DFT results

compound	system	functional	N_α − N_β at R = 1.3 Å	N_α − N_β at R = 1.4 Å	N_α − N_β at R = 1.5 Å	N_α − N_β at R = 1.6 Å	N_α − N_β at R = 1.8 Å	N_α − N_β at R = 2 Å
S–Os pair (neutral atoms, isolated)	lowest electronic state found, spin-unrestricted	scalar-relativistic r²SCAN	0.00	0.00	0.00	0.00	2	4